[DFT-PBEsol] Ta/Pt(111) (single adatom, 1.5% biaxial tensile strain) (remark: not checked against measurements): hopping barrier along the easiest diffusion direction = 0.348 eV
[r2SCAN+rVV10] one Al adatom on graphene stretched biaxially by 3% (remark: this method missed its lab check on barriers): hopping barrier along the easiest diffusion direction = 0.102 eV
[HSE06//r2SCAN+rVV10] one adsorbed palladium atom on a dimerized Si(100)-(2×1) surface whose dimer atoms each carry a single chlorine atom (remark: the same calculation in r2SCAN+rVV10 missed its lab check on barriers; the adatom is metastable, as it's lower once it enters or rearranges the surface; it may sink or react before it hops): hopping barrier along the easiest diffusion direction = 0.146 eV, hopping diffusion barrier along the second easiest direction = 0.747 eV
[DFT-PBEsol] Pd/Ag(100) (single adatom) (remark: the same calculation in r2SCAN+rVV10 missed its lab check on barriers): hopping barrier along the easiest diffusion direction = 0.880 eV, exchange diffusion barrier with a surface atom = 0.660 eV
[r2SCAN+rVV10] lone Ni adatom on 1.5% biaxially compressed Mo(110) (remark: not checked against measurements): hopping barrier along the easiest diffusion direction = 0.424 eV
[r2SCAN+rVV10] Mn/Cu(100) (single adatom, 3% biaxial tensile strain) (remark: not checked against measurements): hopping barrier along the easiest diffusion direction = 0.474 eV, exchange diffusion barrier with a surface atom = 0.661 eV
[r2SCAN+rVV10] Sn/Ir(100) (single adatom) (remark: this method missed its lab check on barriers): hopping barrier along the easiest diffusion direction = 0.737 eV
[HSE06//r2SCAN+rVV10] isolated Mn atom on the clean (101̄0) surface of wurtzite-phase ZnO (remark: the same calculation in r2SCAN+rVV10 missed its lab check on barriers; the adatom is metastable, as it's lower once it enters or rearranges the surface): hopping barrier along the easiest diffusion direction = 0.078 eV, hopping diffusion barrier along the second easiest direction = 1.351 eV
[RPBE] single Nb adatom on uncoated NiAl(110) (remark: the same calculation in r2SCAN+rVV10 missed its lab check on barriers): hopping barrier along the easiest diffusion direction = 0.556 eV, hopping diffusion barrier along the second easiest direction = 0.717 eV
[DFT-PBEsol] lone Pt adatom on 3% biaxially compressed Ta(110) (remark: not checked against measurements): hopping barrier along the easiest diffusion direction = 0.651 eV
[r2SCAN+rVV10] a single Na adatom on bare AlN(10-10) (remark: this method missed its lab check on barriers): hopping barrier along the easiest diffusion direction = 0.041 eV, hopping diffusion barrier along the second easiest direction = 0.801 eV
[DFT-PBEsol] Co monomer on Ru(0001) with a quarter of the first-layer atoms replaced by Zr (remark: not checked against measurements; the added element's arrangement is assumed): hopping barrier along the easiest diffusion direction = 1.124 eV
[r2SCAN+rVV10] F adatom on single-layer 1T-PtSe₂ (remark: this method missed its lab check on barriers; may depend on the cell and k-mesh): hopping barrier along the easiest diffusion direction = 0.379 eV
[r2SCAN+rVV10] single Ag adatom on monolayer h-BN under 3% of biaxial tension (remark: this method missed its lab check on barriers): hopping barrier along the easiest diffusion direction = 0.002 eV
[DFT-PBEsol] Ni/Zn(0001) (single adatom) (remark: the same calculation in r2SCAN+rVV10 missed its lab check on barriers; the adatom is partly embedded, or the surface buckles under it): hopping barrier along the easiest diffusion direction = 0.009 eV, exchange diffusion barrier with a surface atom = 0.504 eV
[RPBE] single Ti adatom on uncoated ZrN(100) (remark: the same calculation in r2SCAN+rVV10 missed its lab check on barriers; the program warned about an electronic state): hopping barrier along the easiest diffusion direction = 0.971 eV